Q: What does DFT (r2SCAN) give for Cr on Ti's site at the stacking fault on (001) in TiSi2 (Fddd) (with a shift of 1/4[110], axes b < a < c)?
A: The local magnetic moment on Cr in the site adjacent to the fault plane is 0.27 μ_B and the magnetic moment of Cr far from the fault is 0.53 μ_B.

Q: What does PBE0-D3(BJ)/SMD//B3LYP-D4 give for H₃PO₄ attack on a TiF₃-OTi(OH)₃ cluster representing TiO₂ with Ti–O bond rupture in aqueous medium (3 additional explicit H₂O, etchant at 1 mol L⁻¹, path starting with binding of the new group at the metal center) (remark: this method missed its lab check; the metal has fewer neighbors than in many solids, so may react far more easily than its film; the metal may hold too few waters; ωB97M-V's barriers on metals are below measured ones; forms with a further bridge, which can be much lower, were left out)?
A: The activation free energy at 25 °C (largest rise from the reactants or any earlier minimum) is 45.1 kJ/mol and the log10(k_Eyring/s⁻¹) per bond at 25 °C with 1 mol/L etchant is 4.9.

Task: estimate the HISS result for oxygen vacancy with incorporated hydrogen near the interface between amorphous Al₂O₃ and the amorphous InGa₃Zn₂O₈ beneath it (0.3 Å into the a-InGa₃Zn₂O₈ from interface 1) (remark: one site in one model; one charge is only metastable; the passivant doesn't stay bonded at the defect; includes a wider rearrangement of the stack; its depth differs with its charge; the same calculation in HSE06 missed its lab check).
Answer: E_t − E_v (+3/+2), a-InGa₃Zn₂O₈ 5.95 eV

Q: What does hybrid DFT (HSE06) give for a gallium dangling bond back-bonded to three nitrogen atoms near the interface of Al₂SiO₅ with the (0001) surface of GaN (0.9 Å into the GaN from interface 1, the Ga face, (0001), of GaN against Al2SiO5, total charge +1, reaction: Ga-H + H on an anion → bare Ga + H2) (remark: one path at one site in one model; the reactants have a lower arrangement; not checked against measurements)?
A: The barrier for the forward reaction is 0.14 eV and the energy difference between final and initial states, E_f − E_i is -0.04 eV.

Task: estimate the harmonic transition-state theory on r2SCAN+rVV10//rev-vdW-DF2 result for the reaction Ta(C2H5)Br4* + H* → TaBr4* + C2H6* on Al-terminated Al3Ta(110) (remark: the same calculation in rev-vdW-DF2 missed its lab check on barriers).
Answer: log10 k_b (s⁻¹ per site, unit coverages) at 300 °C -5.0

Task: estimate the r2SCAN+rVV10 result for the band of the antisymmetric deformation of CH3 bonded to N (mixed with the umbrella of CH3 bonded to N; the higher in wavenumber of 2 such; 2 modes per cell) at the reacting site after the step SiMe3(NMe2) → SiMe3* + NMe2* on bare monoclinic HfO2(-111) (1.3 nm² cell) (remark: such values missed their lab check in r2SCAN+rVV10; the product may have lower forms).
Answer: intensity-weighted ⟨ν̃_harm⟩ 1526 cm^-1 and vibrational wavenumber in the harmonic approximation with hydrogen exchanged for deuterium 1116 cm^-1

Task: estimate the DFT-PBEsol result for CSL Σ3 asymmetric tilt grain boundary (11 11 1̄)/(115), common axis [11̄0], in fcc copper (remark: the same calculation in r2SCAN missed its lab check; may depend on the cell's size).
Answer: GB energy 0.510 J/m^2

Q: What does DFT (r2SCAN) give for an interstitial K atom in a-SiC:H with 42% H (Fermi energy at midgap) (remark: not checked against measurements; the glass is a bond-switching model)?
A: The equilibrium charge state is 1 e.

Q: What does LAK on r2SCAN geometries give for an In atom (bonded to 5 O; 3.95 Å from the defect) at interstitial H (charge +1; as a hydroxyl; nearest metals Zn at 2.4 Å, Zn at 2.5 Å, Ga at 2.6 Å, Zn at 2.7 Å and In at 2.7 Å) in amorphous InGaZnO_x (In/Ga/Zn molar ratio 1/3/2) (remark: such values missed their lab check, which had only other elements; a learned potential made the glass)?
A: The ¹¹⁵In NQCC (C_Q) is -165 MHz.

Task: estimate the BEEF-vdW on rev-vdW-DF2 geometries result for an ordered monolayer of the thiol C2H6S (R-SH → RS* + ½ H2, R = ethyl) on clean Mo(110) (areal density 3.58 nm⁻², 1-molecule supercell) (remark: this kind of calculation missed its lab check; such changes were mostly too negative).
Answer: work function change upon coating -1.52 eV

Task: estimate the CCSD(T)//ωB97X-D3(BJ) result for the reaction CH₂CN(g) + e⁻ → CHCN⁺(g) + H(g) + 2e⁻ (parent molecule: cyanomethyl radical) (remark: not checked against measurements).
Answer: 0 K thermochemical threshold energy 15.01 eV

Task: estimate the DFT (r2SCAN) result for an O atom (bonded to 1 In, 1 Ga and 2 Zn; 2.61 Å from the defect) at an O vacancy holding two H (charge 0; as two H on metals; the missing O was bonded to 3 In and 1 Ga; nearest metals Ga at 1.9 Å, In at 2.3 Å, In at 2.3 Å, In at 2.4 Å and In at 3.5 Å) in amorphous In-Ga-Zn oxide (In:Ga:Zn = 5:1:3) (remark: not checked against measurements; a learned potential made the glass; with the core hole its sign may differ).
Answer: O 1s XPS binding energy shift (initial-state approximation) referenced to the mean of all O sites in the defect-free film 0.07 eV and initial-state oxygen 1s core-electron binding energy minus that of the same atom without the defect 0.16 eV

Task: estimate the hybrid DFT (HSE06) result for a complex of a single vacancy and a substitutional Zn impurity in diamond cubic silicon (Fd3̄m, #227) (energetically preferred configuration in each charge state) (remark: the spin is unsure; it may have changed its form; a charge isn't stable at this strain).
Answer: E_v-referenced -1/-2 charge-state transition energy at -2% biaxial strain in the (001) plane, most favourable orientation 0.943 eV

Task: estimate the DFT (r2SCAN) result for an O atom (bonded to 2 In and 1 Ga; 2.99 Å from the defect) at interstitial H (charge -1; as H on metal; nearest metals Ga at 1.7 Å, In at 2.0 Å, In at 2.7 Å, Ga at 3.0 Å and In at 3.6 Å) in amorphous In-Ga-O with In:Ga = 1:1 (remark: not checked against measurements; a learned potential made the glass; usually not the lowest form at this charge; without the cell's charged background, about 0.2 eV higher per unit of positive charge; with the core hole its sign may differ).
Answer: O 1s XPS binding energy shift (initial-state approximation) referenced to the mean of all O sites in the defect-free film -0.74 eV and initial-state oxygen 1s core-electron binding energy minus that of the same atom without the defect -0.30 eV

Task: estimate the ωB97X-D3(BJ) result for gaseous AlMe2(SMe)⁻ (doublet, anion of: (methanethiolato)dimethylaluminium).
Answer: zero-point vibrational energy 2.973 eV

Q: What does PBE0-D3(BJ)//ωB97X-D3(BJ) give for the gas-phase dissociative ionization e⁻ + CF3OO → CF3O⁺ (much stretched) + O + 2 e⁻ (parent molecule: trifluoromethylperoxyl radical) (remark: not checked against measurements; DFT may falsely share the charge between the ion's pieces)?
A: The 0 K thermochemical threshold energy is 15.37 eV.

Task: estimate the r2SCAN + a Boltzmann size-effect model result for delta-Ni₅Ga₃ ((001) top surface, in-plane current perpendicular to [110], single crystal, fully diffuse surfaces, setting with a < b) (remark: not checked against measurements; its bulk resistivity comes from a calculation that missed its lab check).
Answer: electrical resistivity at T = 295 K for a square cross-section interconnect line with 5 nm width 36.1 micro-ohm cm, electrical resistivity at T = 295 K for a square cross-section interconnect line with 10 nm width 24.8 micro-ohm cm and electrical resistivity at T = 295 K for a square cross-section interconnect line with 20 nm width 19.0 micro-ohm cm

Q: What does r2SCAN+rVV10 give for rutile TiO₂ (biaxially strained (001) film, ε = 0%, space group P42/mnm) (remark: not checked against measurements)?
A: The O weight at the valence band maximum (VBM) is 0.97 and the fractional contribution of titanium to the conduction band edge is 0.96.

Q: What does optB88-vdW//rev-vdW-DF2 give for SiHF* dissociation to SiH* + F* over the hexagonal MoSi₂(101̄1) surface with Si termination (remark: not checked against measurements)?
A: The reaction energy relative to isolated adsorbed species, without coadsorbate interactions is -0.09 eV.

Task: estimate the r2SCAN on HSE06 geometries result for a Ge monovacancy in α-quartz germania (P3₁21, #152) (charge -3, spin 1/2, about C1 symmetry, nucleus: Ge with 4 O at 1.73 to 1.77 Å, 1.77 Å from the atom with the most spin) (remark: this charge is never the stable one; the isotropic part lacks core polarization).
Answer: isotropic ⁷³Ge hyperfine constant 27.6 MHz and anisotropic ⁷³Ge hyperfine coupling constant b (A∥ = a + 2b) 0.51 MHz

Task: estimate the PBEsol on HSE06 geometries result for O on N's site in Si2N2O (Cmc21) (charge -2, spin 1/2, about C1 symmetry, nucleus: Si with 2 O at 1.71 to 1.75 Å and 2 N at 1.75 to 1.81 Å, 2.83 Å from the atom with the most spin) (remark: this charge is never the stable one).
Answer: integrated spin magnetization in the atom's Voronoi volume 0.174 electrons

Task: estimate the ωB97M-V//ωB97X-D3(BJ) result for gaseous Mn(CO)2 (name: dicarbonylmanganese) (remark: not checked against measurements; a ground state's spin is unsure; spin-contaminated).
Answer: EA_adiab 0.71 eV and anion vertical detachment energy 0.85 eV

Task: estimate the transition-state theory on optB88-vdW//r2SCAN+rVV10 result for the reaction N-H* + Ru(PhEt)(Et-chd) → N-Ru(Et-chd)(PhEt·H)* (Ru(PhEt)(Et-chd) = (1-ethyl-1,4-cyclohexadiene)(ethylbenzene)ruthenium) on AlN(0001) with 0.75 ML NH₂ + 0.25 ML NH₃ on the surface Al atoms (cell footprint 1.00 nm², gas pressure set to 10 Pa) (remark: r2SCAN+rVV10 missed its lab check on sticking probabilities; a lower path may exist; crowded by its periodic images; the polar slab has an unscreened field; with estimated vibrations).
Answer: log10 of the surface reaction rate constant relative to the adsorbed state, k in s⁻¹, T = 250 °C -18.6

Task: estimate the transition-state theory on PBE0-D3(BJ) result for the gas-phase reaction PEt3 + H2O → PEt2(OH) + C2H6 (remark: not checked against measurements; the barrier from the reactants' complex may be much higher).
Answer: log10 of the rate per molecule in s⁻¹ at a co-reactant partial pressure of 100 Pa and 200 °C -30.2, log10 of the rate per molecule in s⁻¹ at a co-reactant partial pressure of 100 Pa and 300 °C -24.4 and log10 of the rate per molecule in s⁻¹ at a co-reactant partial pressure of 100 Pa and 400 °C -20.3